According to RPBE//rev-vdW-DF2, IrF6* → IrF5* + F* on Ir(111) precovered with 5.8 NH/nm² (1.03 nm² cell) (remark: the layer rearranges into a higher form than its reference, and a lower one may exist) has an activation energy (Ea) relative to the adsorbed reactant state of 0.75 eV, an ETS − E(gas-phase reactant) of -1.12 eV and a change in transition-state energy from the clean surface, with both energies relative to the gas of -0.38 eV.
At the optB88-vdW//rev-vdW-DF2 level, the reaction C6H6* → cyclo[CCHCHCHCHCH]* + H* on Rh(111) (remark: the same calculation in rev-vdW-DF2 missed its lab check) shows an activation energy (Ea) relative to the adsorbed reactant state of 1.22 eV and an ETS − E(gas-phase reactant) of -0.99 eV.
At the optB88-vdW//rev-vdW-DF2 level, the reaction CH3CH2CHC* → CH2CH2CHC* + H* on Ru(0001) (remark: the same calculation in rev-vdW-DF2 missed its lab check) shows an activation energy (Ea) relative to the adsorbed reactant state of 0.75 eV.
At the r2SCAN+rVV10//rev-vdW-DF2 level, the reaction CHC* → CH* + C* on Si-terminated tetragonal MoSi2(112) (remark: the same calculation in rev-vdW-DF2 missed its lab check; a much lower path may exist) shows an activation energy (Ea) relative to the adsorbed reactant state of 2.28 eV.
At the RPBE//rev-vdW-DF2 level, H scission step AlH3(N(CH3)3)* → AlH2(N(CH3)3)* + H* on the (110) facet of Mo (remark: it probably has a faster way to split) shows an activation energy (Ea) relative to the adsorbed reactant state of 0.08 eV and an ETS − E(gas-phase reactant) of -2.51 eV.
According to RPBE//rev-vdW-DF2, the surface reaction CH3C(C)(CH3)NH2_ads → CH3C(C)(CH2)NH2_ads + H_ads on single-crystal Co(0001) (remark: the barrier may be too low, as DFT didn't follow the whole path) has an activation energy (Ea) relative to the adsorbed reactant state of 1.43 eV.
According to r2SCAN+rVV10//rev-vdW-DF2, AlH(N(CH3)3)* → Al(N(CH3)3)* + H* on W(110) (remark: the same calculation in rev-vdW-DF2 missed its lab check) has an activation energy (Ea) relative to the adsorbed reactant state of 0.09 eV.
At the r2SCAN+rVV10//rev-vdW-DF2 level, breakdown of AlH2(CH2CHCH2) already adsorbed on Al/Co-terminated CoAl(110) into AlH2* and CH2CHCH2* (remark: the same calculation in rev-vdW-DF2 missed its lab check; the slab's lower magnetic state isn't used) shows an activation energy (Ea) relative to the adsorbed reactant state of 0.55 eV and an ETS − E(gas-phase reactant) of -3.48 eV.